Calculated properties

Calculations on a pair made of Al at the Zr position and a H interstitial defect in HfZrO4 in No. 7 (spin-polarized, total moment 1 μB at charge state +1 and 0 μB at charge state 0) with HSE06 hybrid DFT (remark: the same atoms are lower as another defect; such values missed their lab check) yield an effective phonon energy ħΩ in charge state +1, along the +1/0 configuration coordinate of 27 meV, a Franck–Condon shift d_FC in charge state 0, from the geometry of charge state +1 of 1.82 eV, an electron–phonon coupling strength (Huang–Rhys factor) in charge state 0, from the geometry of charge state +1 of 47, an effective phonon energy ħΩ in charge state 0, along the +1/0 configuration coordinate of 35 meV and an emission FWHM at 0 K for electron capture in charge state +1 of 0.63 eV.